Computed values

| crystal | symmetry | system | method | remark | result |
|---|---|---|---|---|---|
| adsorbed Rh(acac)3 → adsorbed Rh(CH<sub>3</sub>C(O)CHC(CH<sub>2</sub>)O)(acac)2 + adsorbed H on Rh(211) pre-covered by H at 10.1 nm⁻² | - | 1.78 nm² cell, acac: acetylacetonate | rev-vdW-DF2 | this method missed its lab check on clean surfaces' barriers | intrinsic activation energy of the surface step, from the adsorbed reactant 0.63 eV; ΔE<sub>a</sub>,app (covered − clean), with gas-phase reference states 0.91 eV |
| the gas-phase ion-pair formation e⁻ + Co(acac)(C4H6) → Co(acac)⁻ + 1,3-C4H6⁺ + e⁻ | - | acac: acetylacetonato, ligand: butadiene | r²SCAN-D4//ωB97X-D3(BJ) | not checked against measurements | thermochemical onset at 0 K 10.45 eV |
| baddeleyite-type HfO<sub>2</sub> | - | substitutional Zr on the Hf site neighboring substitutional Y on the Hf site (ZrHf–YHf), charge 0, spin 1/2, about C1 symmetry, nucleus: Zr with 7 O at 1.99 to 2.26 Å, part of the defect, 3.72 Å from the atom with the most spin | PBEsol on HSE06 geometries | - | net unpaired spin inside the atomic Voronoi polyhedron -0.002 electrons |
| bare cubic TaN(100), distorted | - | C atom (bonded to 2 H and C, and to Ta of the surface; one of 2 alike) of intact adsorbed C2H4, coverage 0.65 per nm² | PBEsol ΔSCF on r²SCAN+rVV10 geometries | its lab check passed, but had no case like this; the thin slab distorts; the surface is metastable, as it has a lower form; the slab is probably too thin, so it may be 0.4 eV off | C 1s BE (vs. E<sub>F</sub>, one-point calibration to experiment) 283.23 eV |
| inward diffusion of N at the Ru(10-10) surface | - | the most weakly bound atom of an adsorbed layer of 4.3 N atoms/nm² (3 per cell), with the others left on the surface, from its most stable site on the surface to that up to 2.15 Å deep | BEEF-vdW on rescaled rev-vdW-DF2 geometries | not checked against measurements | overall electronic energy barrier (w/o ZPVE) 1.53 eV |
| Mo (bcc) sigma-5 (210)[001] symmetric tilt boundary containing Y | - | A = 0.89 nm² per solute | DFT (PBEsol) | only its sign in r2SCAN was checked against measurements | free-surface minus interface segregation energy per solute atom (Rice-Wang, negative = embrittling), with the solute at its as-cleaved surface site -0.95 eV |
| orthorhombic Si2 Ti1 | Fddd, no. 70 | Ir diffusing by the vacancy mechanism, substitutional on the Ti site, paired with a Ti vacancy, a < b < c setting, chemical potentials limited by the elemental phases or spontaneous vacancy formation, competing compounds neglected | r2SCAN meta-GGA | this method missed its lab check; an upper bound; diffusion in real samples may be far faster | Q with thermal equilibrium vacancies (Ti-rich limit) 7.71 eV; Q with thermal equilibrium vacancies (Si-rich limit) 6.13 eV |
| H loss from adsorbed Si<sub>3</sub>H<sub>8</sub> to give SiH<sub>3</sub>SiHSiH<sub>3</sub>* and H* on the Co/Si termination of CoSi(100) after preadsorption of 3.4 CO/nm² | - | 1.17 nm² surface supercell | r²SCAN+rVV10//rev-vdW-DF2 | the same calculation in rev-vdW-DF2 missed its lab check on clean surfaces' barriers; an adsorbate has partly split; the barrier may be too low, as DFT didn't follow the whole path; the slab's lower magnetic state isn't used | E<sub>a</sub>,rev (from separately adsorbed products) 1.30 eV |
| amorphous ternary oxide containing indium and zinc in a mole ratio of 2 to 1 | - | O atom (neighbours In at 2.15 Å (which has 6 O), In at 2.16 Å (5 O), In at 2.22 Å (6 O), Zn at 2.39 Å (5 O)), pristine, quenched model 5, 1 eV broadening, energies calibrated against the measured ZnO peak | r²SCAN with half a core hole | such values missed their lab check; a learned potential made the glass | E<sub>onset</sub> (O K-edge, σ = 0.25 Mb) 530.85 eV; O K-edge XAS centroid (528–548 eV) 538.14 eV; O K-edge NEXAFS peak position (1st of 3) 533.2 eV; energy of the 2nd of 3 maxima in the oxygen K-edge X-ray absorption spectrum 538.0 eV; O K-edge absorption peak energy (3rd of 3 peaks) 543.7 eV |
| Cu substituting for Ni at the Σ5 (210)[001] symmetric tilt grain boundary in CsCl-type NiAl | - | one solute atom per 0.73 nm² | r2SCAN meta-GGA | not checked against measurements | segregation energy at the most stable site, relative to a substitutional site in bulk NiAl (negative = favorable segregation) -0.31 eV |
| amorphous In-Ga-Zn oxide (In:Ga:Zn = 2:3:1) | - | Zn atom (bonded to 4 O; 3.97 Å from the defect) at an O vacancy holding one H (charge -1; as H on metal; the missing O was bonded to 1 In, 2 Ga and 1 Zn; nearest metals Zn at 1.6 Å, Ga at 2.0 Å, Ga at 2.1 Å, In at 2.5 Å and Ga at 2.9 Å) | HSE06 on r²SCAN geometries | such values missed their lab check; a learned potential made the glass; it may ionize in a larger cell; metals trap two of the electrons, and in HSE06 such forms are almost never as stable as charge +1 | ⁶⁷Zn C_Q 26.0 MHz |
| elementary step Co(CH<sub>3</sub>C(O)CC(CH<sub>3</sub>)O)(ads) → Co(ads) + CH<sub>3</sub>C(O)CC(CH<sub>3</sub>)O(ads) on the mixed Co/Si-terminated CoSi<sub>2</sub>(110) surface | - | - | harmonic transition-state theory on RPBE//rev-vdW-DF2 | the surface itself rearranges; the barrier may be too low, as DFT didn't follow the whole path | log10 of the reverse rate constant in s⁻¹ at 300 °C, per site at unit coverages 8.1 |
| H-terminated Si(111) (one H per surface Si atom) | - | etch step (*Si)SiBr3 + HBr(g) → *SiH + SiBr4(g) (HBr breaking the last Si-Si back bond; once the site has reacted with 2 HBr), 1.15 nm² supercell | RPBE//r²SCAN+rVV10 | not checked against measurements; may include the relief of strain in an etched pit | relative energy of the separated products (separated reactants = 0) -2.02 eV; E(adsorbed products) − E(separated reactants) -1.81 eV; desorption energy of the gas-phase product -0.21 eV |
| zinc-blende GaAs | F-43m, no. 216 | substitutional Ti on the Ga site (TiGa), charge-neutral, 1 unpaired spin | r2SCAN meta-GGA | - | Ti self-force constant along the softest principal axis 10.9 eV/Å²; intermediate principal on-site spring constant k<sub>mid</sub> of titanium 10.9 eV/Å²; on-site spring constant k<sub>max</sub> of titanium in the direction of greatest stiffness 11.6 eV/Å² |
| insertion reaction SiH(CH<sub>3</sub>)<sub>3</sub> + SiF<sub>2</sub> → CH<sub>3</sub>Si(CH<sub>3</sub>)<sub>2</sub>SiHF<sub>2</sub> in the gas phase | - | - | PBE0-D3(BJ)//ωB97X-D3(BJ) | - | enthalpy change of the reaction at 298 K -137.8 kJ mol⁻¹ |
| rocksalt MgO with 8 Mg replaced by Be in a supercell of 16 formula units | - | P1, one SQS, σ<sub>ij</sub> = 0, pseudocubic frame with a ≤ b ≤ c | DFT (PBEsol) | not checked against measurements; the rock-salt cell is probably only metastable; the rock-salt cell is far from its ideal form; includes local shifts around the defects | mean Mg polar displacement along the a axis 0.081 angstrom; site-averaged Mg polar displacement δ<sub>b</sub> 0.082 angstrom; mean polar displacement Δ_Mg along c 0.045 angstrom; formal-charge ionic polarization 40.6 μC/cm² |